Compound  Symmetry  Case  Functional  Result
La₂OCl  No. 166  -  BEEF-vdW  resistivity times mean free path, ρλ (in the basal plane) 12.35 10⁻¹⁶ Ω m²; resistivity times mean free path, ρλ (along c) 13.33 10⁻¹⁶ Ω m²
Mo₂Cu  No. 139  -  r2SCAN meta-GGA  resistivity times mean free path, ρλ (in the basal plane) 7.192 10⁻¹⁶ Ω m²; resistivity times mean free path, ρλ (along c) 10.31 10⁻¹⁶ Ω m²
ScPdAg  No. 107  -  r2SCAN meta-GGA  resistivity times mean free path, ρλ (in the basal plane) 13.24 10⁻¹⁶ Ω m²; resistivity times mean free path, ρλ (along c) 10.41 10⁻¹⁶ Ω m²
Zr₂In  No. 194  -  DFT (PBEsol)  resistivity times mean free path, ρλ (in the basal plane) 19.32 10⁻¹⁶ Ω m²; resistivity times mean free path, ρλ (along c) 6.415 10⁻¹⁶ Ω m²; Poisson's ratio (Hill average) 0.297; longitudinal speed of sound in a polycrystal 4.811 km/s; transverse speed of sound in a polycrystal 2.585 km/s; elastic Debye temperature 308.4 K
Hf₂C  No. 166  -  DFT (PBEsol)  resistivity times mean free path, ρλ (in the basal plane) 12.53 10⁻¹⁶ Ω m²; resistivity times mean free path, ρλ (along c) 16.69 10⁻¹⁶ Ω m²
La₃Ag  No. 123  constrained to the La₃Cu lattice  r2SCAN meta-GGA  resistivity times mean free path, ρλ (in the basal plane) 9.910 10⁻¹⁶ Ω m²; resistivity times mean free path, ρλ (along c) 15.00 10⁻¹⁶ Ω m²
TiPtGe  No. 187  -  DFT-LDA  resistivity times mean free path, ρλ (in the basal plane) 27.65 10⁻¹⁶ Ω m²; resistivity times mean free path, ρλ (along c) 13.15 10⁻¹⁶ Ω m²
ScHfN₂  No. 123  -  GAM  resistivity times mean free path, ρλ (in the basal plane) 10.70 10⁻¹⁶ Ω m²; resistivity times mean free path, ρλ (along c) 11.24 10⁻¹⁶ Ω m²
Ca2AuPd  P4/mmm  -  r2SCAN meta-GGA  resistivity times mean free path, ρλ (in the basal plane) 14.35 10⁻¹⁶ Ω m²; resistivity times mean free path, ρλ (along c) 13.62 10⁻¹⁶ Ω m²
BaPt₃  No. 166  -  DFT (PBEsol)  resistivity times mean free path, ρλ (in the basal plane) 8.653 10⁻¹⁶ Ω m²; resistivity times mean free path, ρλ (along c) 150.5 10⁻¹⁶ Ω m²; Poisson's ratio (Hill average) 0.322
ZnCo₃Al₂  No. 123  -  DFT (PBEsol)  resistivity times mean free path, ρλ (in the basal plane) 13.34 10⁻¹⁶ Ω m²; resistivity times mean free path, ρλ (along c) 22.05 10⁻¹⁶ Ω m²; Poisson's ratio (Hill average) 0.247; longitudinal speed of sound in a polycrystal 6.913 km/s; transverse speed of sound in a polycrystal 4.008 km/s; elastic Debye temperature 591.1 K
MgZnSn  P63mc  -  DFT (PBEsol)  resistivity times mean free path, ρλ (in the basal plane) 15.87 10⁻¹⁶ Ω m²; resistivity times mean free path, ρλ (along c) 21.08 10⁻¹⁶ Ω m²; Poisson's ratio (Hill average) 0.325; longitudinal speed of sound in a polycrystal 3.909 km/s; transverse speed of sound in a polycrystal 1.990 km/s; elastic Debye temperature 241.1 K